Simulation summary

Crystal  Space group  Case  Functional  Calculated band gap [eV]
La2GaAl2Ge  P-6m2  (11-20) surface, 4.3 Å film  GGA-PBEsol  0.0